| formula | system | theory | remark | La 3d core-electron binding energy shift ΔCEBE referenced to defect-free bulk (initial-state model, mean of 2 atoms at a distance of 3.2 Å from the defect centre) [eV] | initial-state La 3d core-level binding energy shift relative to the pristine crystal for an atom 3.5 Å from the defect center [eV] | initial-state La 3d core-level binding energy shift relative to the pristine crystal for an atom 5.0 Å from the defect center [eV] | La 3d core-electron binding energy shift ΔCEBE referenced to defect-free bulk (initial-state model, mean of 2 atoms at a distance of 5.3 Å from the defect centre) [eV] |
|---|---|---|---|---|---|---|---|
| A-La2O3 | Si-on-La substitution next to an Y-on-La substitution, defect charge of +1 | r²SCAN | such values missed their lab check, which had only other elements | 0.25 | 0.28 | -0.08 | 0.31 |